First-principles data

TiP<sub>3</sub>TeO<sub>12</sub> (R3c) / r2SCAN meta-GGA / shear modulus: 38.0 GPa / modulus of elasticity: 98.5 GPa / transverse contraction ratio: 0.30 / B: 54.6 GPa / universal anisotropy index (5G_V/G<sub>R</sub> + K<sub>V</sub>/K<sub>R</sub> − 6): 4.4